Computed values

Calculations on the neutral Si self-interstitial (Si_i) in Ge7Si [Cmm2, no. 35] (biaxial ε_∥ = -1% on (110), 32 atoms/cell) with PBEsol yield a calculated energy separation between the highest filled and lowest empty states of 0.000 eV.
With vdW-DF-cx, we obtain for the neutral Te self-interstitial (Te_i) in BiSbSeTe2 [R3m, no. 160] (supercell of 35 atoms) a calculated energy separation between the highest filled and lowest empty states of 0.000 eV.
With revPBE, we obtain for N substituting for O (site 2 of 4) in Ag2PdP2O7 [C2/c] (1 in 14) a calculated energy separation between the highest filled and lowest empty states of 0.000 eV.
With PBE, we obtain for GeSi [P-3m1, no. 164] a calculated energy separation between the highest filled and lowest empty states of 0.027 eV.